The Li_Ga-O_N complex in gallium(III) nitride (charge 0, spin 1/2, about Cs symmetry, nucleus: Ga with 4 N at 1.92 to 1.96 Å, 1.94 Å from the atom with the most spin, mean of 2 alike) was studied in PBEsol on HSE06 geometries (remark: the isotropic part lacks core polarization), where its ⁶⁹Ga isotropic hyperfine coupling equals -66.2 MHz and its dipolar hyperfine coupling T(⁶⁹Ga) (A∥ = A_iso + 2T) equals 1.90 MHz.

Within PBEsol on HSE06 geometries, the Mg_Ga-Si_Ga complex in beta-gallia [C2/m] (charge +1, spin 1/2, on the Ga site with 4 O at a mean 1.84 Å and the Ga site with 6 O at a mean 2.00 Å, about C1 symmetry, nucleus: Ga with 6 O at 1.94 to 2.09 Å, 2.09 Å from the atom with the most spin) (remark: the isotropic part lacks core polarization) is found to have a ⁶⁹Ga isotropic hyperfine coupling of -40.9 MHz and a dipolar hyperfine coupling T(⁶⁹Ga) (A∥ = A_iso + 2T) of -0.40 MHz.

Within r2SCAN on HSE06 geometries, the Si_Ga-V_Ga complex in gallium(III) arsenide (charge 0, spin 1, about C1 symmetry, nucleus: Ga with 4 As at 2.45 to 2.52 Å, 5.95 Å from the atom with the most spin) (remark: the ground state is unsure; the isotropic part lacks core polarization; in a test radical the isotropic part was over 25% off the all-electron value) is found to have a ⁶⁹Ga isotropic hyperfine coupling of 32.6 MHz and a dipolar hyperfine coupling T(⁶⁹Ga) (A∥ = A_iso + 2T) of 3.54 MHz.